Simulation summary

Cl at the Σ11 (113) symmetric tilt grain boundary about [1-10] in bcc W, ground-state solute position, one solute per 1.00 nm² of boundary
functional: r²SCAN
distance between the chlorine solute and its closest tungsten neighbor: 2.34 Å
net Bader charge of the Cl solute: -0.93 e
V_Voronoi of the Cl solute: 15.2 Å^3